Calculated properties

According to r2SCAN, ordered KTa0.5Nb0.5O3 [R3m] (remark: doubtful: it includes the strain energy of another functional's geometry) has a mixing enthalpy with respect to R3m KNbO3 and R3m KTaO3 of 4.713 meV per atom.